Calculated properties

Crystal	Space group	lab value	Functional	Remark	Formation energy [eV atom⁻¹]
Y2Co3RuP4 (yttrium cobalt ruthenium phosphide)	C222, orthorhombic	-	HSE06	-	-1.0
SrPbSO6	P312, trigonal	-	BEEF-vdW	-	-1.3
GaAl3As2P2	P3m1, trigonal	-	HSE06	-	-0.6
NaTlFe2S4	Cm	-	SCAN	not the ground state; doubtful: it includes the strain energy of another functional's geometry	-0.5
HfPtCu2 intermetallic	P4/mmm, tetragonal	-	OFR2	-	-0.3
Pt3SeS5	P3m1	-	r2SCAN	doubtful: it includes the strain energy of another functional's geometry	-0.5
VZr2 intermetallic	P6/mmm, hexagonal	-	r2SCAN	-	0.2
rhombohedral nickel carbide	-	Ni3C (hexagonal, R-3c): formation enthalpy = 36 kJ/mol (298 K)	MACE-MPA-0 (machine-learned potential)	-	0.0
Cd4HgSeTe4	Imm2, orthorhombic	-	r2SCAN+D3(BJ)	doubtful: it includes the strain energy of another functional's geometry	-0.5
ScGaAu2O6 (scandium gallium gold oxide)	P2/m, monoclinic	-	r2SCAN	-	-1.5
Hf3AuAl3Si2 (hafnium gold aluminum silicide)	P-62m, hexagonal	-	PBEsol	-	-0.6
Hf2Pt2Se7Te	Pm	-	r2SCAN+D3(BJ)	-	-0.9